First-principles data

DFT (r2SCAN) predicts that Li₂B₄O₇ in I4₁cd, no. 110 has a calculated band gap of 6.57 eV. Experimentally, Li2B4O7 (I41cd) has an optical gap of 7.3 eV (absorption edge).

hybrid DFT (HSE06) gives wurtzite MgSe in P6₃mc, no. 186 a calculated band gap of 3.69 eV. In experiments on MgSe (zinc blende, F-43m), the band gap is 4.05 eV (300 K).